With SevenNet-l3i5 (machine-learned potential), we obtain for YIrSn [Pnma] an E_f of -0.8 eV atom⁻¹.

With rVV10, we obtain for monoclinic Sb₆Se₂Te₇ [Cm] an E_f of -0.1 eV atom⁻¹.

Calculations on tetragonal V₂Sc₂GeSi [P4mm] with PET-OMat-S (machine-learned potential) yield an E_f of -0.6 eV atom⁻¹.

With r²SCAN+D3(BJ)-ATM, we obtain for a sheet of Ta2S an E_f of -0.7 eV atom⁻¹.

Calculations on KLi2AcBi2 [P-3m1] with r²SCAN-L (remark: doubtful: it includes the strain energy of another functional's geometry) yield an E_f of -0.8 eV atom⁻¹.

With revTPSS, we obtain for Mg4Ti2SiGeN8 [Pm] an E_f of -1.1 eV atom⁻¹.

With LDA, we obtain for tetragonal Sn₃Nb₄ [I4/mmm] (remark: doubtful: it includes the strain energy of another functional's geometry) an E_f of -0.2 eV atom⁻¹.

With PET-OMat-S (machine-learned potential), we obtain for Ca2Pd3Bi [R-3m] an E_f of -0.6 eV atom⁻¹.

With r²SCAN+rVV10, we obtain for tetragonal Ga₄CuCo₅ [P4/mmm] (remark: doubtful: it includes the strain energy of another functional's geometry) an E_f of -0.1 eV atom⁻¹.

With PBEsol, we obtain for SrAu2Ag2 [I4/mmm] an E_f of -0.3 eV atom⁻¹.

With PBEsol, we obtain for monoclinic HgCu₂SiSeSTe₂ [Cm] an E_f of -0.2 eV atom⁻¹.

With r²SCAN, we obtain for NiCuSb2 [P-3m1] an E_f of -0.1 eV atom⁻¹.

With PBEsol, we obtain for orthorhombic Au₈Cs₂Rb₂AsP₃ [C222] an E_f of -0.4 eV atom⁻¹.

Calculations on a two-dimensional crystal of rhombohedral SnVTiS₆ [R3] (1 layer) with LDA (remark: doubtful: it includes the strain energy of another functional's geometry) yield an E_f of -0.8 eV atom⁻¹.

Calculations on tetragonal InZn₂La₂ [P4/mbm] with PBEsol yield an E_f of -0.4 eV atom⁻¹.

Calculations on Cd5ZnS5Se [Cm] with HSE06 (remark: doubtful: it includes the strain energy of another functional's geometry) yield an E_f of -0.8 eV atom⁻¹.

With SCAN+rVV10, we obtain for NiGa3 [P42/mnm] (remark: doubtful: it includes the strain energy of another functional's geometry) an E_f of -0.2 eV atom⁻¹.

Calculations on Y2Sc6Sb7As [Imm2] with SevenNet-l3i5 (machine-learned potential) yield an E_f of -1.0 eV atom⁻¹.

With LDA, we obtain for orthorhombic IrB [Cmcm] (remark: doubtful: it includes the strain energy of another functional's geometry) an E_f of -0.2 eV atom⁻¹.

Calculations on Hf5TaC6 [C2/m] with r²SCAN yield an E_f of -1.1 eV atom⁻¹.

Calculations on tetragonal AlIn₄CuSe₈ [P-42m] with HSE06 yield an E_f of -0.7 eV atom⁻¹.

With PBEsol, we obtain for Ga2Al2NP3 [P3m1] an E_f of -0.4 eV atom⁻¹.

With r²SCAN, we obtain for tetragonal TlKTe₂ [I4/mcm] an E_f of -0.7 eV atom⁻¹.

With MS-PBEl, we obtain for monoclinic Au₃Ag₂Pd₅Mg₂ [C2/m] (remark: doubtful: it includes the strain energy of another functional's geometry) an E_f of -0.4 eV atom⁻¹.

Calculations on triclinic Cd₄AtCl₇ [P1] with PBEsol yield an E_f of -1.0 eV atom⁻¹.

Calculations on rhombohedral Ag₇MgAu₄Pt₄ [R3m] with r²SCAN yield an E_f of -0.1 eV atom⁻¹.

Calculations on monoclinic InAl₂Cu₃Ag₆ [C2/m] with HSE06 (remark: doubtful: it includes the strain energy of another functional's geometry) yield an E_f of 0.0 eV atom⁻¹.

With PET-OMat-S (machine-learned potential), we obtain for chalcopyrite ZnGeP₂ an E_f of -0.2 eV atom⁻¹. Experiment gives it a formation enthalpy of -96.7 kJ/mol.

With r²SCAN+D3(BJ), we obtain for AlIn3Se4 [Cm] an E_f of -0.7 eV atom⁻¹.

Calculations on trigonal Ga₄In₂P₃Sb₃ [P3m1] with GAM yield an E_f of -0.1 eV atom⁻¹.

With PBEsol, we obtain for orthorhombic Pb₂KCsBr₆ [Amm2] an E_f of -1.4 eV atom⁻¹.

With MACE-MPA-0 (machine-learned potential), we obtain for rhombohedral Co₄Ir₃ [R3m] an E_f of 0.1 eV atom⁻¹.